Simulation summary

We ran transition-state theory on HSE06-D3(BJ)//r2SCAN+rVV10 on the reaction O-H* + Ta(NMe2)5 → O-Ta(NMe2)4* + HNMe2 (Ta(NMe2)5 = pentakis(dimethylamido)tantalum) on Cu<sub>2</sub>O(100) model of the Cu native oxide, with 5.6 bridging OH sites per nm² (1.43 nm² cell, gas at 10 Pa) (remark: not checked against measurements) and found that its Arrhenius activation energy of desorption of the gaseous product (250 °C) is 0.64 eV and its log10 of the rate constant of desorption of the gaseous product in s⁻¹ (250 °C) is 12.7.

We ran optB88-vdW//r2SCAN+rVV10 on bis(acetylacetonato)dicarbonylruthenium adsorbed on bare Ru(0001) (1.57 nm² cell) (remark: not checked against measurements; the adsorbed molecule has a nearly broken bond) and found that its molecular adsorption energy (negative if bound) is -3.38 eV.

We ran r2SCAN+rVV10 on atomic Cl adsorbed on hydroxylated bixbyite Y2O3(111), with 3.1 bridging OH per nm² (coverage 0.52 per nm²) (remark: not checked against measurements; the gap nearly closes, so it's sensitive to the cell and method) and found that its adsorption energy (negative if bound) is -2.43 eV and its adsorption energy (against half a free Cl2 molecule) is -1.12 eV.

When aqueous Si–N bond cleavage by H2O, assisted by H<sub>3</sub>PO<sub>4</sub>, in the hydrogen-rich nitride or polysilazane cluster model SiH<sub>2</sub>(NH<sub>2</sub>)-NHSiH<sub>3</sub> (3 further explicit waters, etchant at 1 mol/L, associative path) is calculated with ωB97M-V/SMD//B3LYP-D4 (remark: this method missed its lab check), the electronic energy of the third intermediate relative to the separated reactants (adduct) is -103.9 kJ/mol, the electronic energy of the fourth transition state relative to the separated reactants (H transfer) is -100.5 kJ/mol, the electronic energy of the fourth intermediate relative to the separated reactants (adduct) is -107.8 kJ/mol, the electronic energy of the fifth transition state relative to the separated reactants (Si-O breaks) is -94.8 kJ/mol, the electronic energy of the fifth intermediate relative to the separated reactants (adduct) is -111.2 kJ/mol and the electronic energy of the product complex relative to the separated reactants is -125.2 kJ/mol.

We ran PBEsol (partly with r2SCAN force constants) + T-matrix and Boltzmann transport on a Sc<sub>Ga</sub> center in α-gallium nitride (neutral, 1e20 defects/cm³, 300 K, relaxation-time approximation) (remark: the same calculation in r2SCAN missed its lab check; from a small supercell, whose images affect the defect strongly) and found that its phonon frequency (below which 50% of the heat is carried) is 2.8 THz and its phonon mean free path (below which 50% of the heat is carried) is 350 nm.

When polar Pca2₁ Hf<sub>0.5</sub>Zr<sub>0.5</sub>O<sub>2</sub> containing Ca on 3.12% of cation sites together with compensating O-site vacancies on 1.56% of O sites (clamped to the polar phase's (111) plane at -1% biaxial strain, in its own lowest orientation, one quasi-random Zr16Hf15CaO63 cell) is calculated with r2SCAN meta-GGA (remark: not checked against measurements), the shortest edge of the pseudocubic cell is 5.042 Å, the middle edge of the pseudocubic cell is 5.083 Å and the longest edge of the pseudocubic cell is 5.244 Å.

When O(ads) on CoSi<sub>2</sub>(111) (Si termination, CO precoverage 3.6 nm⁻²) (1.12 nm² cell) is calculated with rev-vdW-DF2 (remark: this method missed its lab check on clean surfaces), the formation energy (against H2O(g) and H2(g)) is -0.13 eV and the change in adsorption energy from the clean surface (positive if weaker) is 0.00 eV.

We ran r2SCAN meta-GGA on an O atom (bonded to 2 Ga and 1 Zn; 2.83 Å from the defect) at interstitial H (charge +1; as a hydroxyl; nearest metals Ga at 2.4 Å, In at 2.5 Å, Zn at 2.8 Å, Ga at 2.9 Å and In at 3.4 Å) in a-InGaZnO (In:Ga:Zn = 2:2:1) (remark: not checked against measurements; a learned potential made the glass; without the cell's charged background, about 0.2 eV higher per unit of positive charge; with the core hole its sign may differ) and found that its initial-state O 1s binding-energy shift (relative to its element's mean in the defect-free film) is 0.14 eV and its initial-state O 1s binding-energy shift (relative to the same atom without the defect) is 0.05 eV.

When tricarbonyl(trimethylenemethane)ruthenium adsorbed on a full inhibitor layer of bis(dimethylamino)dimethylsilane (bound by SiMe2(NMe2)2 + H* → SiC4H12N* + C2H7N; 3.1 per nm²) on a-Ta<sub>2</sub>O<sub>5</sub> with a surface OH coverage of 4.7 per nm² (1.27 nm² cell) is calculated with rev-vdW-DF2//r2SCAN+rVV10 (remark: not checked against measurements; one patch of a glass that a learned potential made; the slab has a lower form), the molecular adsorption energy (negative if bound) is -0.37 eV.

When the aqueous cleavage of the Ge-H bond of Ge(GeH3)2(OH)-H (a cluster model of germanium) by water (3 further explicit waters, in pure water, an alternative to the lowest path found, associative path) is calculated with ωB97M-V/C-PCM//B3LYP-D4 (remark: this method missed its lab check; ωB97M-V's barriers for Ge and SiGe are far above those from measured etch rates), the Gibbs energy barrier at 25 °C (largest rise from the reactants or any minimum reached first) is 171.8 kJ/mol.

When IrO(CH<sub>2</sub>CHCH<sub>2</sub>)(a) → Ir(CH<sub>2</sub>CHCH<sub>2</sub>)(a) + O(a) on the Ir(111) facet is calculated with harmonic transition-state theory on rev-vdW-DF2 (remark: this method missed its lab check on barriers), the log10 of the forward rate constant in s⁻¹ (200 °C) is 8.5, the log10 of the forward rate constant in s⁻¹ (300 °C) is 9.3, the log10 of the forward rate constant in s⁻¹ (400 °C) is 9.9 and the log10 of the backward rate constant in s⁻¹ (300 °C, per site at unit coverages) is 7.5.

We ran B2GP-PLYP-D3(BJ)//ωB97X-D3(BJ) on electron-impact cracking of MnI(CO) gas to MnI⁺ + CO + 2e⁻ (remark: not checked against measurements; spin-contaminated) and found that its thermochemical threshold energy at 0 K is 7.86 eV.

We ran ωB97M-V//ωB97X-D3(BJ) on the gas-phase dissociation AlMe3(SMe2)⁺ → AlMe2(SMe2)⁺ + CH3 (remark: not checked against measurements) and found that its dissociation energy at 0 K is 0.53 eV.

When an As<sub>In</sub> center in CuAu-type In<sub>0.5</sub>Ga<sub>0.5</sub>As (an ordered alloy, in its lowest form at each charge) is calculated with HSE06 hybrid DFT (remark: not checked against measurements), the transition level above valence band (+2/+1) is 0.39 eV, the pressure coefficient of the transition level's height above the valence band (+2/+1) is 6 meV/GPa and the pressure coefficient of the transition level's depth below the conduction band (+2/+1) is 98 meV/GPa.

When an ordered monolayer of the carboxylic acid C11H5F17O2 (R-COOH → RCOO* + ½ H2, R = 1H,1H,2H,2H-perfluorodecyl) on Cu(111) (clean surface) (3.64 molecules per nm², 2 per cell) is calculated with r2SCAN+rVV10 on rev-vdW-DF2 geometries (remark: this kind of calculation missed its lab check; such changes were mostly too negative), the change in work function on coating is 1.09 eV.

When the reaction MoO2Br2 → MoO2Br* + Br* on bare (0001) face of cobalt (0.84 nm² cell) is calculated with RPBE//r2SCAN+rVV10 (remark: r2SCAN+rVV10 missed its lab check on barriers), the transition-state energy (relative to the separated reactants) is -0.75 eV.

When near-interface Ga_Al in an a-Al<sub>2</sub>O<sub>3</sub>/a-InGaZnO<sub>4</sub> stack (0.3 Å into the amorphous InGaZnO4 from interface 1, at a site bonded to 5 O) is calculated with HISS (remark: one site in one model; shallow levels aren't counted), the stable charge across the gap of amorphous InGaZnO4 is 0.00 e.

When a Ga atom (bonded to 5 O; to 4 O without the defect; 3.92 Å from the defect) at an O vacancy holding one H (charge -1; as H on metal; the missing O was bonded to 1 In, 1 Ga and 1 Zn; nearest metals Zn at 1.5 Å, Ga at 1.6 Å, In at 2.4 Å, Ga at 3.1 Å and Zn at 3.3 Å) in a-InGaZnO (In:Ga:Zn = 1:3:2) is calculated with HSE06 on r2SCAN geometries (remark: such values missed their lab check; a learned potential made the glass; the structure isn't a minimum in HSE06; metals trap two of the electrons, and in HSE06 such forms are almost never as stable as charge +1; the sign means little, as η is near 1), the quadrupole coupling C_Q of ⁷¹Ga is 9.2 MHz.

We ran r2SCAN meta-GGA on polar orthorhombic HfO<sub>2</sub> with Sn substituting for 18.8% of the cations (stress-free, one quasi-random Hf26Sn6O64 cell, uniform polarization reversal with oxygen crossing the cation planes, through Pbcm) (remark: not checked against measurements) and found that its switching barrier is 180.5 meV per formula unit, its energy of the reversed state relative to the start, with the dopants left in place is 1.3 meV per formula unit and its spontaneous polarization (half the charge switched along c) is 78.0 μC/cm².

We ran r2SCAN-D4//ωB97X-D3(BJ) on the reactant-side complex (gas-phase ligand exchange, GaF<sub>3</sub> + Al(CH<sub>3</sub>)<sub>2</sub>Cl → GaClF<sub>2</sub> + Al(CH<sub>3</sub>)<sub>2</sub>F) (singlet) (remark: not checked against measurements) and found that its enthalpy at 298 K relative to the separated reactants is -185.2 kJ/mol.

When an O atom (bonded to 2 In and 2 Ga at 1.91 to 2.39 Å) in a-InGaZnO (In:Ga:Zn = 4:1:1) (defect-free, quenched sample 1) is calculated with LAK on r2SCAN geometries (remark: such values missed their lab check; a learned potential made the glass), the quadrupole coupling C_Q of ¹⁷O is 4.30 MHz.

When the aqueous equilibrium [Bi(H2O)8]³⁺ + C3H3N2⁻ ⇌ [Bi(C3H4N2)(OH)(H2O)4]²⁺ + 3 H2O (ligand, in any protonation state: pyrazole) is calculated with PBE0-D3(BJ)/SMD//B3LYP-D4 with no outer waters (remark: the same calculation in ωB97M-V/SMD missed its lab check; the method's mean absolute error on like measurements is 8.8 log units), the log10 of the binding constant at 25 °C is 24.4.

When defect complex of an oxygen vacancy and an added nitrogen atom near the a-SiO<sub>2</sub>/a-InGaZnO<sub>4</sub> heterointerface (model 2) (0.5 Å into the amorphous SiO2 from interface 2) is calculated with HSE06 hybrid DFT (remark: one site in one model), the net spin moment (charge state +2) is 1 μB, the length of the N atom's shortest bond, to O (charge state +2) is 1.345 Å, the intrinsic atomic orbital (IAO) charge of the N atom (charge state +2) is -0.49 e and the largest Hirshfeld spin of one atom, on N (charge state +2) is 0.58 μB.

When the reaction Ni(iPr-amd)2* → Ni(CH3CH(CH3)NC(CH3)NC(CH3)CH3)(iPr-amd)* + H* on Al/Ni-terminated NiAl(110) (iPr-amd: N,N'-diisopropylacetamidinate) is calculated with RPBE//rev-vdW-DF2, the energy of the transition state relative to the gas-phase reactant is 2.22 eV.

We ran ωB97X-D3(BJ) on gaseous MoO2I2⁺ (doublet, cation of: diiododioxomolybdenum) and found that its Mo-O distance (center to ligand) is 1.644 Å, its Mo-I distance (center to ligand) is 2.609 Å, its I-Mo-I angle is 80 degrees, its smallest I-Mo-O angle is 116 degrees, its largest I-Mo-O angle is 117 degrees and its O-Mo-O angle is 109 degrees.

When sphalerite-structure GaN:B (2.08 at.% of cations) (stress-free, one quasi-random Ga47BN48 cell) is calculated with r2SCAN+rVV10, the effective coordination number of Ga is 4.0, the mean bond length of Ga is 1.943 Å, the effective coordination number of B is 4.0, the mean bond length of B is 1.656 Å, the effective coordination number of N is 3.9 and the mean bond length of N is 1.930 Å.

When the gas-phase reaction Ti(OMe)3(OtBu) → Ti(OH)(OMe)3 + Me2C=CH2 is calculated with transition-state theory on CCSD(T)//PBE0-D3(BJ) (remark: not checked against measurements), the log10 of the high-pressure rate constant in s⁻¹ (200 °C) is -12.3, the log10 of the high-pressure rate constant in s⁻¹ (300 °C) is -7.7 and the log10 of the high-pressure rate constant in s⁻¹ (400 °C) is -4.5.

When rutile TiO2 with 1 Zn for Ti and 1 O vacancy in 12 formula units (lowest arrangement found, stress-free, space group Pm, the ideal rutile cell's axes a ≤ b) is calculated with DFT (PBEsol) (remark: the same calculation in PBEsol on the r2SCAN+rVV10 structure missed its lab check), the optical permittivity along a is 6.57, the optical permittivity along b is 6.57 and the optical permittivity along c is 7.64.

We ran r2SCAN ΔSCF on HSE06 geometries on an O atom (bonded to 1 Si at 1.64 Å and 2 Hf at 2.15 to 2.19 Å; 2.4 Å from the defect's centre; 0.2 Å into the amorphous SiO2 from the interface) at an O vacancy (charge -1; spin moment 1 μB; 0.5 Å into the monoclinic HfO2 from the interface) in a stack of monoclinic HfO2(001) on amorphous SiO2 (remark: atoms' shifts narrowly missed their lab check; one small model of the interface; the mean of any spin-split line) and found that its core-level O 1s binding-energy shift (relative to the same atom without the defect) is -0.47 eV.

When Ti3O in P-31c is calculated with rev-vdW-DF2, the shortest O-O distance is 2.959 Å, the shortest O-Ti distance is 2.105 Å and the shortest Ti-Ti distance is 2.795 Å.

When a free-standing (001) film of 6 cation layers cut from polar orthorhombic (Pca21) Hf0.5Zr0.5O2 (polar axis c, Hf and Zr in alternate planes, with 2 × (OH⁻ added on the positive face and H⁺ added on the negative face) per 26 Å² cell, faces named by its polarization as cut) is calculated with HSE06 on r2SCAN+rVV10 geometries (remark: not checked against measurements; the film left that phase as it relaxed, and what it became depends on the search; sensitive to the arrangement of H), the vacuum level at the polarization's positive face minus that at its negative face is 0.00 eV.

When NF<sub>3</sub> on amorphous Al<sub>2</sub>O<sub>3</sub> bearing 7.2 nm⁻² F (coverage 0.90 per nm², reacted: split into NO (with O from the surface, unbound) and 3 × F (on Al), 3 F-N bonds opened) is calculated with RPBE-D3//r2SCAN+rVV10 (remark: not checked against measurements; one small patch, and a learned potential made the glass; the surface is metastable, as it has a lower form; other products may be lower), the reactive adsorption energy from the gas (negative if exothermic) is -4.31 eV.